Calculated properties

Formula; Space group; Case; Functional; Remark; ²⁹Si Fermi contact term [MHz]; ²⁹Si anisotropic HFCC A_aniso (A∥ = A_iso + 2A_aniso) [MHz]
4H-SiC; P63mc; vanadium (V, which isn't a vacancy) on Si's site, 4H polytype, charge 0, spin 1/2, on the quasi-cubic site of Si, about Cs symmetry, nucleus: Si with 4 C at 1.87 to 1.89 Å, 3.09 Å from the atom with the most spin, mean of 2 alike, the lower in isotropic coupling's size of 2 such; hybrid DFT (HSE06); the isotropic part lacks core polarization; -1.85; -0.42
silicon-I; -; substitutional W, charge -1, spin 1/2, about D2d symmetry, nucleus: Si with 4 Si at 2.35 to 2.36 Å, 3.88 Å from the atom with the most spin, mean of 8 alike; hybrid DFT (HSE06); the isotropic part lacks core polarization; -0.88; -0.81